zinc-blende GaP [F-43m], Pt on Ga's site, charge +1, spin 1, about Cs symmetry, nucleus: P with 1 Pt at 2.32 Å and 3 Ga at 2.37 to 2.41 Å, 2.32 Å from the atom with the most spin, mean of 2 alike
functional: HSE06 hybrid DFT
remark: the ground state is unsure; the isotropic part lacks core polarization
isotropic hfcc a(³¹P): 60.9 MHz
³¹P dipolar HFC A_dip (A∥ = A_iso + 2A_dip): 31.7 MHz

zinc-blende indium monophosphide, In_P, charge -1, spin 1/2, about Cs symmetry, nucleus: P with 4 In at 2.54 to 2.61 Å, 4.14 Å from the atom with the most spin, mean of 2 alike
functional: DD-PBE0 on HSE06 geometries
remark: the isotropic part lacks core polarization
isotropic hfcc a(³¹P): 67.0 MHz
³¹P dipolar HFC A_dip (A∥ = A_iso + 2A_dip): 14.7 MHz